Calculated properties

Task: estimate the HSE06-D3(BJ)//r2SCAN+rVV10 result for the reaction Hf* + TMEDA(g) → Hf(TMEDA)* (TMEDA = tetramethylethylenediamine) at a top Hf atom (originally bonded to already come out onto the surface, 6.3 Å from its site, and has 6 F) on fluorinated monoclinic HfO2(-111) surface at a F coverage of 18.3 nm⁻² (restructured surface, 1.31 nm² supercell) (remark: not checked against measurements; the surface has many rebuilt forms, and lower ones may exist; the surface is metastable, as it has a lower form).
Answer: reaction energy of ligand uptake -2.73 eV

Q: What does RPBE//r2SCAN+rVV10 give for the reaction AlI* + F* + SiI4(g) → AlI2* + SiFI3(g) at a top Al atom (originally bonded to 3 F and 3 O) on fluorinated (0001)-oriented alpha-phase Al2O3, fluorine areal density 10.2×10¹⁴ cm⁻² (restructured surface, 1.37 nm² supercell) (remark: not checked against measurements; a state may be metastable; the starting site has a lower form; the surface has many rebuilt forms, and lower ones may exist)?
A: The reaction energy of ligand uptake is -0.04 eV.

Task: estimate the HSE06-D3(BJ)//r2SCAN+rVV10 result for the reaction Al(hfac)* + F* + Hhfac(g) → Al(hfac)2* + HF(g) at a top Al atom (originally bonded to 5 F) on amorphous AlF3 (1.39 nm² cell) (remark: not checked against measurements; crowded by its periodic images; one site of one small amorphous model).
Answer: reaction energy of ligand uptake -0.19 eV